At the DFT-r2SCAN level, SrAg5F8 (No. 119) shows an average volume of silver atoms by Bader partitioning of 17.5 Å^3, an average volume of strontium atoms by Bader partitioning of 15.6 Å^3 and an average volume of fluorine atoms by Bader partitioning of 13.2 Å^3. According to r2SCAN+rVV10, Sr3La3ScSe8 (R-3m) has an electric field gradient V_zz at Sr of -1.79 ×10²¹ V/m², an EFG asymmetry parameter η at the Sr site of 0.86, a size of the Sr NMR quadrupolar coupling C_Q of 13.2 MHz, a highest nuclear quadrupole resonance frequency of strontium of 2.06 MHz, an electric field gradient V_zz at La of -3.46 ×10²¹ V/m² and an EFG asymmetry parameter η at the La site of 0.39. At the DFT-r2SCAN level, La5Ag (No. 123) shows a 400–700 nm absorption cross section per volume of a sphere in water in the small-particle limit of 17 μm²/μm³ and a 700–1350 nm absorption cross section per volume of a sphere in water in the small-particle limit of 4.3 μm²/μm³. According to r2SCAN+rVV10, FrCuAm2S4 (No. 63) has a calculated band gap of the insulating spin channel of 2.16 eV. At the r2SCAN+rVV10 level, PtRhTe2 (No. 160) shows a minimum Rh–Te interatomic distance of 2.56 Å and a minimum Pt–Te interatomic distance of 2.58 Å. At the DFT-r2SCAN level, La6Ru2Ga (No. 12) shows a La 5d projected DOS at the Fermi level (states/eV per La atom) of 0.85, a La 4f projected DOS at the Fermi level (states/eV per La atom) of 0.11, a Ru 4d projected DOS at the Fermi level (states/eV per Ru atom) of 0.50, a Ga 4s projected DOS at the Fermi level (states/eV per Ga atom) of 0.037 and a Ga 4p projected DOS at the Fermi level (states/eV per Ga atom) of 0.58. At the DFT-r2SCAN level, NiIr2 (No. 8) shows a bare plasma frequency ω_pl of 4.56 eV, a v_F,rms of 3.17 ×10⁵ m/s, a product of electrical resistivity ρ and carrier mean free path λ of 8.87 ×10⁻¹⁶ Ω m², an ω_p,min of 3.26 eV, a largest principal plasma frequency of 5.83 eV and a resistivity scaling figure of merit ρλ for the best axis of 6.16 ×10⁻¹⁶ Ω m². At the r2SCAN+rVV10 level, MgBi2 (No. 129) shows a bare plasma frequency ω_pl of 4.59 eV, a v_F,rms of 8.70 ×10⁵ m/s, a product of electrical resistivity ρ and carrier mean free path λ of 22.6 ×10⁻¹⁶ Ω m², an ω_p,min of 1.23 eV, a largest principal plasma frequency of 5.56 eV and a resistivity scaling figure of merit ρλ for the best axis of 15.7 ×10⁻¹⁶ Ω m². According to DFT-r2SCAN, U3Fe4Ge4 (No. 71) has a crystal density of 10.5 g/cm³. According to DFT-r2SCAN, La2Sc4Sn3O2 (No. 139) has a bare plasma frequency ω_pl of 1.79 eV, a v_F,rms of 2.93 ×10⁵ m/s, a product of electrical resistivity ρ and carrier mean free path λ of 48.2 ×10⁻¹⁶ Ω m², an ω_p,min of 1.16 eV, a largest principal plasma frequency of 2.03 eV and a resistivity scaling figure of merit ρλ for the best axis of 38.1 ×10⁻¹⁶ Ω m². At the DFT-r2SCAN level, Sr2Pd3Ga2 (No. 12) shows an average volume of strontium atoms by Bader partitioning of 20.1 Å^3, an average volume of palladium atoms by Bader partitioning of 24.7 Å^3 and an average volume of gallium atoms by Bader partitioning of 19.6 Å^3. At the DFT-r2SCAN level, Ta2NiPd6 (No. 69) shows a calculated energy gap of 0.00 eV. At the r2SCAN+rVV10 level, C8H5BF3IO4 (P-1) shows a hull distance of 388 meV per atom, a cohesive energy (E_coh) of 5.03 eV atom⁻¹, a crystal density of 2.41 g/cm³ and a SOC-corrected formation energy of -0.705 eV atom⁻¹. At the r2SCAN+rVV10 level, Cr3Se4 (No. 164) shows a Cr 3d projected DOS at the Fermi level (states/eV per Cr atom) of 0.43 and a Se 4p projected DOS at the Fermi level (states/eV per Se atom) of 0.16. According to DFT-r2SCAN, Hf4Zr2In3N3 (No. 15) has a N(E_F) of 0.36 per eV per atom. According to DFT-r2SCAN, BaZn2Sn2 (I4/mmm) (remark: metallic, and in good metals electrons carry most of the heat) has a bulk modulus divided by modulus of rigidity of 1.88, a longitudinal sound velocity v_L of 3.61 km/s, a transverse sound velocity of 2.01 km/s, an average speed of sound of 2.24 km/s, a Debye temperature (Θ_D) of 226 K and a glass limit of κ_lat of 0.49 W/(m K).